Computed values

| Crystal | Symmetry | Theory | Remark | Result |
|---|---|---|---|---|
| C12H32Cl2MgN4O6 | P-1 | r2SCAN + SOC | - | valence spin splitting 0.00 meV; valence spin splitting coefficient α 0.00 eV Å; conduction spin splitting 0.00 meV; conduction spin splitting coefficient α 0.00 eV Å |
| CaPt₅Ge₂ | Immm | r2SCAN meta-GGA | - | nearest neighbours (Pt–Ge) 2.40 Å; nearest neighbours (Ca–Ge) 3.13 Å |
| Ti2RuZn | P4/mmm | r2SCAN meta-GGA | metallic, and in good metals electrons carry most of the heat | electronic thermal conductivity by Wiedemann Franz at 300 K 31 W/(m K); bulk over shear modulus 1.96; longitudinal sound speed 6.20 km/s; transverse sound speed 3.42 km/s; mean sound speed 3.81 km/s; Debye temperature 461 K; minimum lattice thermal conductivity 1.2 W/(m K) |
| Ni₂Pt₆Zn | P4₂/mnm | r2SCAN meta-GGA | - | site moments (Ni) 0.94 μB |